Compound & Case & Theory & Remark & Apparent activation energy relative to the separated neutral dangling bond and gas-phase NH$_3$ [eV] \\
\hline
SiO$_2$/Si$_{0.75}$Ge$_{0.25}$(110) strained to Si & Si dangling bond (backed by three Si, a centre of the Pb family) near the interface, 0.9 Å into the Si0.75Ge0.25 from interface 1, total charge 0, reaction: Si• + NH3 → Si-NH2 + H & HISS & one path at one site in one model; the bonds that change differ from those named; the released atom ends up bonded, not free; not checked against measurements & 1.13 \\